First-principles data

At the PBE+D3(BJ) level, a sheet of SnPtS2Se2 [C2/m] (1 layer) shows an electron affinity of 4.72 eV.